Calculated properties

## clean (100) surface of silicon with buckled dimers in a p(2×2) arrangement, one impact of a neutral 25 eV F atom, θ_i = 0° from the normal, aim point 0.1 Å off the topmost Si, impact parameter b = 0.10 Å (top Si) and 1.82 Å (Si, 1.4 Å deep), T_slab = 0 K, depth = 0 at the topmost host atom, positive downward
r2SCAN molecular dynamics results
remark: the pseudopotentials make the closest collision's repulsion too low; one trajectory, not a mean
instantaneous separation r between the projectile and its nearest neighbour at 0.6 fs: 3.32 Å
instantaneous separation r between the projectile and its nearest neighbour at 4.4 fs: 2.69 Å
instantaneous separation r between the projectile and its nearest neighbour at 8.2 fs: 2.05 Å
instantaneous separation r between the projectile and its nearest neighbour at 11.8 fs: 1.41 Å
instantaneous separation r between the projectile and its nearest neighbour at 15.6 fs: 1.03 Å
instantaneous separation r between the projectile and its nearest neighbour at 21.2 fs: 1.87 Å